Computed values

When a Ga atom (bonded to 4 O; 3.83 Å from the defect) at an O vacancy holding one H (charge -1; as H on metal; the missing O was bonded to 1 In, 1 Ga and 1 Zn; nearest metals Ga at 1.8 Å, Zn at 2.1 Å, In at 2.3 Å, Zn at 2.9 Å and Zn at 3.2 Å) in low-density amorphous InGaZnO4 (5.24 g/cm³) is calculated with HSE06 on r2SCAN geometries (remark: such values missed their lab check; a learned potential made the glass; it may ionize in a larger cell; metals trap two of the electrons, and in HSE06 such forms are almost never as stable as charge +1), the ⁷¹Ga QCC (C_Q) is 11.6 MHz.